alpha-quartz silicon dioxide, nitrogen in an interstitial position ($\mathrm{N_{i}}$), charge 0, C1 symmetry, local vibrational mode: the only one, mainly a stretch of O-N | HSE06 at r2SCAN's lattice (remark: its lab check passed, but had no case like this; may lie within the host's longitudinal optical band) | harmonic wavenumber: 1361 cm^-1
β-silicon nitride, complex formed by silicon-site hafnium and silicon-site boron ($\mathrm{Hf_{Si}}$–$\mathrm{B_{Si}}$), charge 0, C1 but nearly Cs symmetry, local vibrational mode: the 3rd highest of 3, mostly of atoms other than the defect's B, in a phonon gap | r²SCAN (remark: its lab check passed, but had no case like this; may lie within the host's longitudinal optical band) | harmonic wavenumber: 753 cm^-1 | harmonic local-mode frequency with boron-10 substituted for the defect's boron-11 atom: 755 cm^-1
hydroxyl-covered (0001) face of alpha-Al$_2$O$_3$ with 15.3 bridged OH groups/nm², band of the symmetric Mo-F stretch of F bonded to Mo (mixed with the bend of OH bonded to two Al; one mode per cell) at the reacting site after the step O-MoF5* + H2O → O-MoF4(OH)* + HF (earlier: MoF6 binds at O-H and loses F as HF), 1.4 nm² supercell | GGA-PBEsol (remark: such values missed their lab check in r2SCAN+rVV10; the product may have lower forms; less sure, as it couples to atoms that were held) | harmonic wavenumber: 628 cm^-1
IGZO (space group P2/m), hydrogen in an interstitial position ($\mathrm{H_{i}}$), Ga and Zn ordered in rows, charge +1, C1 but nearly Cs symmetry, local vibrational mode: the highest of 3, mainly a stretch of O-H | RPBE at r2SCAN's lattice | harmonic wavenumber: 3541 cm^-1
diamond cubic silicon (space group Fd$\bar{3}$m), nitrogen in an interstitial position ($\mathrm{N_{i}}$), charge 0, Cs symmetry, local vibrational mode: the highest of 4 | RPBE at r2SCAN's lattice | ω$_{harm}$ (64-site cell, 1 k-point): 875 cm^-1
wurtzite gallium(III) nitride, complex formed by hydrogen in an interstitial position and gallium-site iron ($\mathrm{H_{i}}$–$\mathrm{Fe_{Ga}}$), charge 0, Cs symmetry, local vibrational mode: the 4th highest of 4, mostly of atoms other than the defect's H, in a phonon gap | r²SCAN (remark: its lab check passed, but had no case like this) | harmonic wavenumber: 497 cm^-1 | harmonic wavenumber with deuterium substituted for the hydrogen atom of the defect: 486 cm^-1 | harmonic wavenumber after ¹⁴N → ¹⁵N isotope substitution at an N site 1.03 Å from the defect H atom: 485 cm^-1
hydroxylated ($\bar{1}$11) surface of monoclinic HfO$_2$ with 2.3 terminal OH/nm² and 2.3 bridging OH/nm², band of the Mo-C stretch of C bonded to Mo and O (one mode per cell) at the reacting site after the step Mo(CO)6 → Mo(CO)5* + CO, 1.3 nm² supercell | r2SCAN+rVV10 (remark: such values missed their lab check in r2SCAN+rVV10; the product may have lower forms) | harmonic wavenumber: 480 cm^-1 | harmonic wavenumber after deuteration (H → D): 480 cm^-1
clean Si0.75Ge0.25(001)-2×1, band of the antisymmetric deformation of GeH3 bonded to Si (2 modes per cell) at the reacting site after the step GeH4(g) → GeH3* + H* (at the two atoms of one dimer (bare Si and bare Si)), 2.4 nm² supercell | r2SCAN+rVV10 (remark: the product may have lower forms) | mean harmonic wavenumber weighted by IR intensity: 875 cm^-1 | harmonic wavenumber after deuteration (H → D): 622 cm^-1
Si0.5Ge0.5(100)-(2×1), with one H on each dimer atom, band of the Mo-Si stretch of Si bonded to two Ge, Mo and Si (mixed with the motion of the slab's own bonds; one mode per cell) at the reacting site after the step Si-H* + MoO2Cl2 → Si-MoO2Cl* + HCl, 1.2 nm² cell | GGA-PBEsol (remark: one random arrangement of the alloy; the product may have lower forms; less sure, as it couples to atoms that were held) | harmonic wavenumber: 382 cm^-1
(10$\bar{1}$0) face of AlN whose topmost Al atoms each carry one NH$_2$ and whose topmost N atoms each carry one H, band of the Al-N stretch of NH2 bonded to Al and Hf (one mode per cell) at the reacting site after the step N-H* + Hf(NEtMe)4 → N-Hf(NEtMe)3* + HNEtMe, 0.9 nm² supercell | r2SCAN+rVV10 (remark: noisy force constants; the product may have lower forms) | harmonic wavenumber: 675 cm^-1
otherwise H-covered Ge(001)-2×1, with its top layer of Si, band of the wag of SiH2 bonded to two Ge (mixed with the bend of SiH bonded to Cl and two Ge; one mode per cell) at the reacting site before the step Cl* + H* → HCl(g) (with both atoms from the first of two neighbouring top atoms that aren't dimerised (SiH-Cl and SiH-H); each site atom also has an outer H), 2.6 nm² supercell | GGA-PBEsol | harmonic wavenumber: 612 cm^-1
bixbyite indium(III) oxide (space group Ia$\bar{3}$), nitrogen in an interstitial position ($\mathrm{N_{i}}$), charge 0, C1 symmetry, local vibrational mode: the 3rd highest of 3, in a phonon gap | RPBE at r2SCAN's lattice (remark: its lab check passed, but had no case like this) | harmonic wavenumber: 284 cm^-1
4H-silicon carbide, complex formed by oxygen in an interstitial position and carbon-site boron ($\mathrm{O_{i}}$–$\mathrm{B_{C}}$), 4H polytype, charge +1, Cs symmetry, local vibrational mode: the 3rd highest of 4, mainly a stretch of Si-O, in a phonon gap | PBEsol at r2SCAN's lattice (remark: its lab check passed, but had no case like this) | harmonic wavenumber: 666 cm^-1
gaseous CuF2⁻, singlet, anion of: copper difluoride | ωB97X-D3(BJ) | vibrational wavenumber in the harmonic approximation (mode 1 out of 4, lowest first): 172 cm^-1 | vibrational wavenumber in the harmonic approximation (mode 2 out of 4, lowest first): 173 cm^-1 | vibrational wavenumber in the harmonic approximation (mode 3 out of 4, lowest first): 464 cm^-1 | vibrational wavenumber in the harmonic approximation (mode 4 out of 4, lowest first): 579 cm^-1